DFT results

compound  case  theory  remark  domain-wall motion barrier without the defect, for the same wall area [eV]
substitutional Mg on the Ti site at the 180° domain wall lying in the (100) plane of tetragonal BaTiO3  pseudomorphic to SrTiO3, q = -2, defect coordinates (0.5, 0.5, 0.5) referred to the non-polar parent structure, defect coverage of one per 65 Å² of wall, planar wall displacement  PBEsol on r2SCAN+rVV10 geometries  not checked against measurements  0.335
substitutional Nb_Hf defect at the (100) 180° domain wall of Pca2_1 HfO2  reversed tetragonal distortion with in-register polar layers, q = +1, site (0, 0, 0) of the nonpolar parent cell, 51 Å² of wall per defect, wall motion via oxygen crossing the cation plane  r2SCAN on r2SCAN+rVV10 geometries  not checked against measurements  0.090
Si in place of Hf at the 180° domain wall on (010) in polar orthorhombic (Pca21) Hf0.5Zr0.5O2  with the tetragonal pattern kept and the polar layers in register, cations ordered in planes that alternate along c, at -1% biaxial strain across the polar axis, charge 0, defect at (0, 0, 0) of the non-polar parent's cell, one defect per 53 Å² of wall, wall moving with oxygen staying in its cation tetrahedron  LDA on r2SCAN+rVV10 geometries  not checked against measurements; may be far too low, as this method favours a form midway through the step  0.025
paired Al_Zr and V_O at the 180° DW on (010) in o-ZrO2 (Pca2_1)  tetragonal mode preserved across the wall, polar layers in registry, charge state +1, defect pair at (0, 0, 0) and (0.25, -0.25, -0.25) in the nonpolar parent cell, 3-fold coordinated O site, one pair per 54 Å² of wall, wall motion with O remaining inside its cation tetrahedron  r2SCAN on r2SCAN+rVV10 geometries  not checked against measurements  0.056
substitutional Ce_Hf defect at the (010) 180° domain wall of Pca2_1 HfO2  DW type: tetragonal pattern conserved with no polar-layer offset, charge: 0, defect position in nonpolar parent cell: (0, 0, 0), DW area per defect: 53 Å², DW motion: O stays in its cation tetrahedron  LDA on r2SCAN+rVV10 geometries  not checked against measurements; may be far too low, as this method favours a form midway through the step  0.191